Simulation summary

Carbon-site tantalum in 4H-silicon carbide in P63mc, #186 (4H phase, Ta displaced from the quasi-cubic C site on relaxation, +2 charge state with 1 unpaired spin) was studied in DFT (r2SCAN), where its on-site force constant of Ta (softest direction) equals 15.8 eV/Å², its on-site force constant of Ta (intermediate direction) equals 23.6 eV/Å² and its on-site force constant of Ta (stiffest direction) equals 34.6 eV/Å².